BaFe₂Se₃ [Pm] by r2SCAN+rVV10 and PBEsol+U => highest infrared-active longitudinal optical mode frequency 302 1/cm
WO₂F [C2/c] by r2SCAN+U and HSE06 => highest infrared-active longitudinal optical mode frequency 821 1/cm